A native nitrogen interstitial neighboring gallium-site boron (N_{i}–B_{Ga}) in GaN (charge +1, spin 1, about Cs symmetry, nucleus: N with 4 Ga at 1.89 to 1.94 Å, 2.77 Å from the atom with the most spin) was studied in r2SCAN on HSE06 geometries, where its e²Qq/h (¹⁴N) equals 0.47 MHz and its spin density integrated over the atom's Voronoi cell equals 0.047 electrons.
Within r2SCAN on HSE06 geometries, a missing nitrogen atom neighboring nitrogen-site carbon (V_{N}–C_{N}) in beta-Si3N4 (P63/m) (charge -1, spin 1/2, on the N site with 3 Si at a mean 1.73 Å and the N site with 3 Si at a mean 1.74 Å, about Cs symmetry, nucleus: N with 3 Si at 1.72 to 1.78 Å, 4.55 Å from the atom with the most spin) is found to have an e²Qq/h (¹⁴N) of -2.23 MHz and a spin density integrated over the atom's Voronoi cell of 0.054 electrons.
Within r2SCAN on HSE06 geometries, a missing oxygen atom neighboring nitrogen on the oxygen site (V_{O}–N_{O}) in sinoite (Si2N2O) (charge +2, spin 1/2, about Cs symmetry, nucleus: N with 3 Si at 1.71 to 1.73 Å, 2.67 Å from the atom with the most spin, mean of 2 alike) is found to have an e²Qq/h (¹⁴N) of -1.76 MHz and a spin density integrated over the atom's Voronoi cell of 0.063 electrons.